{"formula": "carbon on the oxygen site with added hydrogen near the interface of a-SiO2 on a-InGaZnO4", "case": "d_int = 6.7 Å (in a-InGaZnO4, from interface #2)", "xc": "TASK", "remark": "one site in one model; shallow levels aren't counted; the passivant doesn't stay bonded at the defect; a nearby site is lower; a lower state of another sort isn't counted; includes a wider rearrangement of the stack; its depth differs with its charge", "q(E_F = E_VBM), a-InGaZnO4 [e]": 7, "stable charge state at the CBM of amorphous InGaZnO4 [e]": 3}